{"compound": "Al2BaP2(11-20)", "space_group": "P6_3/mmc, hexagonal", "system": "6.0 Å thick film", "method": "DFT (PBE)", "average nearest-neighbor distance [angstrom]": 2.508, "separation of the film's two opposite outermost atomic planes [angstrom]": 4.741, "smallest interatomic separation [angstrom]": 2.332}